Simulation summary

Cu2GeSeTe2 (100) (Imm2), 6.4 Å slab
functional: r²SCAN
calculated bandgap energy: 0.00 eV

Sr3Co2O4Cl2, (101)-oriented film, roughly 8 Å in thickness, outermost Co sites occupied by Fe
functional: HSE
remark: doubtful
calculated bandgap energy: 1.80 eV

La2Cu2O5 (010) (Pbam), 10.4 Å slab
functional: r²SCAN
calculated bandgap energy: 0.00 eV

ordered Ge0.5Si0.5O2 (010) (Cmmm), 12.3 Å slab
functional: GW (G0W0 from r2SCAN)
calculated bandgap energy: 5.80 eV

YbAu3 (100) (Pmmn), 9.9 Å slab
functional: BEEF-vdW
remark: 4f levels left out
calculated bandgap energy: 0.00 eV

Pd4Ge (100) (Cmmm), 6.0 Å slab
functional: r²SCAN
calculated bandgap energy: 0.00 eV

Li2SrAsH (100) (Cmcm), 6.3 Å slab
functional: r²SCAN
calculated bandgap energy: 1.72 eV

Ga5N2As2Sb (11-20) (R3m), 7.4 Å slab
functional: WC
calculated bandgap energy: 1.12 eV

Sc5Co (C2/m), (110) surface, 12.4 Å film
functional: GGA-PBEsol
calculated bandgap energy: 0.00 eV

HfSnS4 (C2/c)
functional: HLE17
calculated bandgap energy: 1.16 eV

Ta2W, (001)-oriented film, roughly 10 Å in thickness, outermost Ta sites occupied by Ti
functional: DFT-LDA
calculated bandgap energy: 0.00 eV

NiNbP2 (P63/mmc)
functional: HSE12
calculated bandgap energy: 0.00 eV

Ti2Se (C2/m)
functional: r2SCAN+SOC
calculated bandgap energy: 0.00 eV

CdCo2F6 (P-31m), (10-10) surface, 17.9 Å film
functional: HSE
remark: doubtful: the cells may be in different spin or electronic states, so their differences needn't come from the stated change
calculated bandgap energy: 3.78 eV

CuZnAs (0001) (P-3m1), 7.2 Å slab
functional: GGA-PBEsol
calculated bandgap energy: 0.00 eV

InSb2O4Cl (P4/mmm)
functional: GGA-PBEsol
calculated bandgap energy: 0.87 eV

Ti2MoAu (110) (P4/mmm), 6.8 Å slab
functional: r²SCAN
calculated bandgap energy: 0.00 eV

Mn2Fe5Al (I4/mmm)
functional: HSE
calculated bandgap energy: 0.00 eV

WInO4 (010) (Cmmm), 7.0 Å slab
functional: HSEsol
calculated bandgap energy: 0.00 eV

Ba3Zr2O7 (I4/mmm)
functional: vdW-DF-cx
calculated bandgap energy: 3.08 eV

HfTiGe (001) (I4/mmm), 22.1 Å slab
functional: HSE
calculated bandgap energy: 0.00 eV

ordered Sn0.5Ge0.5SSe0.5Te0.5 (P1)
functional: rev-vdW-DF2
calculated bandgap energy: 0.00 eV

Au2Cu2SnBi (100) (I4mm), 8.4 Å slab
functional: r²SCAN
calculated bandgap energy: 0.00 eV

YCoAl2 (001) (Cmcm), 14.0 Å slab
functional: WC
calculated bandgap energy: 0.00 eV